Calculated properties

- lithium rhenium oxide Li5ReO6 (space group No. 12): HSE06 computed E_gap 3.62 eV
- Sr-Mg-Bi compound SrMg2Bi2 (space group No. 164): HSE06 computed E_gap 1.06 eV
- LuAP (space group No. 161): DD-r2SCANH with spin-orbit coupling computed E_gap 8.41 eV
- gallium oxychloride (space group No. 59): HSE06 computed E_gap 5.35 eV